First-principles data

Q: What does r²SCAN+rVV10 give for wurtzite-type GaN with zinc substituted on 12.5% and germanium on 12.5% of the cation sites (fully relaxed Ga₃₆Zn₆Ge₆N₄₈ supercell, one special quasi-random structure) (remark: not checked against measurements)?
A: The longitudinal wave velocity along the c axis at constant electric displacement is 7.97 km s⁻¹.

Q: What does r²SCAN+rVV10 give for wurtzite-type GaN with calcium substituted on 12.5% and germanium on 12.5% of the cation sites (fully relaxed Ga₃₆Ca₆Ge₆N₄₈ supercell, one special quasi-random structure) (remark: not checked against measurements)?
A: The longitudinal wave velocity along the c axis at constant electric displacement is 7.53 km s⁻¹.

Q: What does HSE06 give for wurtzite Zn0.67Mg0.33O with Si on 2.08% of the cation sites and compensating vacancies on 2.08% of the cation sites (stress-free, one quasi-random Zn30Mg16SiO48 cell) (remark: not checked against measurements)?
A: The longitudinal wave velocity along the c axis at constant electric displacement is 6.72 km s⁻¹.